According to HSE12, BaCaO4Sr2 (space group P4/mmm) (remark: doubtful: it includes the strain energy of another functional's geometry) has a mixing energy relative to Sr3CaO4 and Ba3CaO4 in the Pm-3m structure of 32.98 meV atom⁻¹.